| Formula | Symmetry | System | Method | Remark | Relative energy E_rel (reference: P3m1 ordering) [meV per atom] |
|---|---|---|---|---|---|
| TiAlN2 | Pmmn | - | r2SCAN-L | doubtful: it includes the strain energy of another functional's geometry | -113.6 |
| Nb3TiSi2Sn2 | P-6m2 | - | SCAN | doubtful: it includes the strain energy of another functional's geometry | 0.187 |
| ordered Mg0.5Hg0.25Cd0.25Se | P3 | - | PBE0 | doubtful: it includes the strain energy of another functional's geometry | 0.281 |
| ordered Hf0.5Zr1.5PbAs | P-6m2 | - | r2SCAN+rVV10+SOC | doubtful: it includes the strain energy of another functional's geometry | 0.020 |
| Th2NAsO | P1 | - | HSE06 | - | -0.983 |
| Hf3NbC2Si2 | P-6m2 | - | r²SCAN | doubtful | -2.664 |
| AgAuCu3In | P-3m1 | P-3m1 configuration, 100% heteroatomic pairs | rev-vdW-DF2 | doubtful: it includes the strain energy of another functional's geometry | 4.247 |
| HfMo2CrN4 | P-6m2 | P-6m2 configuration, 14% heteroatomic pairs | r²SCAN | doubtful: it includes the strain energy of another functional's geometry | -0.034 |